First-principles data

With DFT-r2SCAN, we obtain for monoclinic ordered Hf0.25Zr0.25Ti0.5O2 (P2) a cell volume per atom of 13 Å³/atom. Calculations on monoclinic FeLiSrO3 (P2/m) with DFT-PBEsol yield a DOS within ~0.4 eV of EF of 0.218 states/eV per atom, a spin polarization near EF of -96.99 % and a maximum site-projected spin moment of 2.557 μ_B. With DFT-PBE, we obtain for monoclinic ordered Ge0.5Si0.5O2 (P21) a formation energy of -2.2 eV atom⁻¹. With DFT-PBE, we obtain for an atomically thin sheet of SnZrS2Se2 (both in-plane lattice constants changed by +3%) an EA of 5.7 eV. With DFT-PBE, we obtain for tetragonal MgSnSe2 (P4mm) (at a pressure of 4 GPa) (remark: doubtful) a DOS within ~0.4 eV of EF of 0.178 states/eV per atom. Calculations on monoclinic Ga3InN2AsP (Cm) with MACE-MPA-0 (machine-learned potential) yield a formation energy of -0.2 eV atom⁻¹. Calculations on monoclinic PbGeSi10 (Cm) with DFT-r2SCAN yield a formation energy of 0.1 eV atom⁻¹. With EAM (force field), we obtain for CoAg2Cu (Pmm2) (+3% biaxial strain in the (001) plane) a strain energy per atom of 11.82 meV per atom and an average in-plane stress (tensile positive) of 4.194 GPa. With DFT-PBE, we obtain for trigonal ordered Mg0.5Zn0.5O (P3m1) (-2% (10-10) biaxial strain) a cell volume per atom of 12 Å³/atom. Calculations on monoclinic La4N3F3 (P2/m) (-1.5% (001) biaxial strain) with DFT-PBE yield a largest La–ligand distance in the first coordination shell of 2.865 Å and a relative change in the (001) interplanar spacing of 1.960 %. With WC, we obtain for CuSn3 (Pm-3m) (remark: doubtful: it includes the strain energy of another functional's geometry) a ΔE relative to P63/mmc of 63.04 meV per atom. With DFT-HSE06, we obtain for an atomically thin sheet of ordered W0.5Mo0.5O3 (both in-plane lattice constants changed by +1.5%) a theoretical minimum direct energy gap of 1.739 eV.